Calculated properties

crystal; symmetry; case; theory; remark; result
NiPtSn; P21/m; -; r2SCAN meta-GGA; -; density of states within about 0.4 eV of the Fermi level 0.553 states/eV per atom
La3SiC2O9F3; Amm2; -; r2SCAN meta-GGA; -; mean distance from Si to its 3 nearest neighbours 1.557 Å
orthorhombic MgGeN2; -; tin at the germanium position (SnGe), substituted fraction x = 1/8; PET-OMat-S (machine-learned potential); -; substitution energy 1.1 eV
ordered Mg0.125Cd0.75Zn0.125Se; I-4m2; arsenic at the selenium position (AsSe) (next to 3 Cd and 1 Mg), substituted fraction x = 1/16; r2SCAN meta-GGA; doubtful: the k-mesh, or the interpolation on it, may be too coarse; "lattice constant a 8.520 Å; lattice constant c 12.22 Å"
Sc4AgAl3; Pmmm; neutral vacancy on the aluminum sublattice (VAl) (site 1 of 2), 32-atom supercell, elemental reference states; HSE06 hybrid DFT; doubtful: it includes the strain energy of another functional's geometry; formation energy 1.6 eV
LaCuS2; P3m1; -; HSE06 hybrid DFT; -; calculated band gap 2.7 eV
YSi; P21/m; -; GGA-PBEsol; -; bulk modulus 96 GPa
LaTaSi3; P63/mmc; (11-20) surface, 9.3 Å film; r2SCAN meta-GGA; -; work function 4.3 eV
Ti2Al3; P4/m; (110) surface plane, film 17.7 angstroms in thickness; r2SCAN meta-GGA; -; density of states within about 0.2 eV of the Fermi level 0.723 states/eV per atom
NbW3CN3; P-6m2; Ta substituting for W, 1 in 9; r2SCAN meta-GGA; -; "lattice constant a 5.817 Å; lattice constant c 2.847 Å; mean distance from the doped site to its 6 nearest neighbours 2.205 Å; change in volume per atom 0.539 %"
Sr2Pd3; C2/c; barium at the strontium position (BaSr), substituted fraction x = 1/12; r2SCAN+rVV10; doubtful: it includes the strain energy of another functional's geometry; substitution energy 0.1 eV
ZrNb2WN4; P3m1; (11-20) surface plane, film 7.4 angstroms in thickness; r2SCAN+SOC; -; work function 3.9 eV
Cr2NbMoN4; P3m1; neutral vacancy on the chromium sublattice (VCr) (site 2 of 2), 32-atom simulation cell; vdW-DF2; -; "density of states within about 0.4 eV of the Fermi level 0.503 states/eV per atom; spin polarisation near the Fermi level -5.62 %; net spin moment of the cell 2.995 μB; largest spin moment on one atom 0.955 μB"
NiBi2; Pa-3; (110) surface plane, film 9.2 angstroms in thickness; MACE-MPA-0 (machine-learned potential); -; surface energy 0.4 J/m2
Ta2Pt; I4/mcm; (100) surface plane, film 12.7 angstroms in thickness; EAM (force field); -; surface energy 2.0 J/m2
Cr4AuGaC2; P-6m2; -; GGA-PBEsol; -; formation energy -0.1 eV/atom